Calculated properties

Compound; Symmetry; Case; Functional; Remark; Binding energy (Cl_O••• + Sc_Zr′ ⇌ (Cl_O-Sc_Zr)••, energy released on pairing) [eV]
monoclinic zirconium dioxide; P2₁/c; Cl atom occupying an O lattice site paired with a Sc atom occupying a Zr lattice site; r²SCAN; the host may rearrange around Cl_O(+3); 1.35